Calculated properties

Crystal	Space group	System	Functional	Remark	Result
gas-phase dissociative ionization e⁻ + Hf(MeCp)2(OMe) → Hf(MeCp)(OMe) + MeCp⁺ + 2 e⁻	-	-	ωB97M-V//ωB97X-D3(BJ)	not checked against measurements; spin-contaminated; a ground state's spin is unsure	0 K thermochemical threshold energy 12.33 eV
cadmium selenide	P63mc	substitutional Mn solute on the Cd site at the (0001) deformation fault (I2), defect charge of 0	HSE06 on r²SCAN geometries	not checked against measurements	ΔE_seg (site adjacent to the fault plane, nearest position, negative = segregation favored) 0.006 eV; segregation energy at the lowest-energy site near the fault (negative = bound) 0.002 eV
amorphous SiO2 surface with an OH density of 4.1 nm⁻²	-	tetrakis(dimethylamido)hafnium adsorbed on a full inhibitor layer of benzotriazole (bound by benzotriazole + OH* → C6H4N3* + H2O; 2.1 per nm²), less one molecule per cell,, in-plane cell area 1.45 nm²	transition-state theory on HSE06-D3(BJ)//r²SCAN+rVV10	not checked against measurements; one patch of a glass that a learned potential made; the reference layer relaxed to a lower form; the slab has a lower form; with estimated vibrations	log10 of the first-order rate constant for molecular desorption in s⁻¹ at 150 °C 11.4
amorphous In-Ga-Zn oxide (In:Ga:Zn = 1:1:4)	-	O atom (bonded to 4 Zn; 2.82 Å from the defect) at an O vacancy (charge 0; the missing O was bonded to 1 In, 1 Ga and 2 Zn; nearest metals Ga at 1.6 Å, Zn at 1.7 Å, In at 2.4 Å, Zn at 2.6 Å and Zn at 3.3 Å)	r2SCAN meta-GGA	not checked against measurements; a learned potential made the glass; with the core hole its sign may differ	O 1s BE shift (initial state only) vs. mean O BE of the defect-free film -0.31 eV; initial-state O 1s core-level binding energy shift relative to the same atom in the defect-free structure 0.19 eV